Simulation summary

| Crystal | Symmetry | Case | experiment | Theory | Remark | net magnetic moment μ [μB per atom] |
|---|---|---|---|---|---|---|
| B2 MnNi | Pm-3m, cubic | in the NiAl lattice | - | r2SCAN | - | 2.35 |
| NiCuPt | F-43m, cubic | - | - | PBE | - | 0.31 |
| CuNi3 | Pmmm, orthorhombic | - | - | r2SCAN | - | 0.46 |
| Cu2FeSn | Amm2 | - | - | PBE | - | 0.58 |
| Co2PtPd | Pmmm | +1.5% biaxial strain in the (001) plane | - | revTPSS | - | 1.14 |
| ReMoSe4 | P-6m2, hexagonal | - | - | PW91 | - | 0.00 |
| VZr2N3 | P-3m1, trigonal | in the Zr2NbN3 lattice | - | PBE | - | 0.16 |
| Co3Ag3Sb2 | P4mm | - | - | PBE | - | 0.47 |
| MnPTe3 | C2/m | - | - | PBE | - | 0.00 |
| Mn3O4 | Fd-3m | at 8 GPa | Mn3O4 (spinel) at ambient pressure: saturation moment per atom 0.264 μB (4 K) | r²SCAN+rVV10 | - | 0.02 |
| TiNaSi2O6 pyroxene | C2/c, monoclinic | uniaxial [100] strain of -1.5% | - | PBE | - | 0.10 |
| half-Heusler SnPtMn | F-43m, cubic | +2% biaxial strain parallel to (111) | unstrained SnPtMn (F-43m): saturation moment per atom 1.17 μB (ground state) | PBE | - | 1.20 |
| CrAgRb2F6 | Fm-3m, cubic | - | - | LDA | - | 0.30 |
| ZrCr2MoN4 | P3m1 | - | - | PBEsol | not the ground state | 0.43 |
| Fe3Mn | Cmmm, orthorhombic | - | - | r2SCAN | - | 1.93 |
| PtNiPdFe | P4/mmm, tetragonal | +2.4% biaxial strain parallel to (001) | - | vdW-DF-cx | - | 1.12 |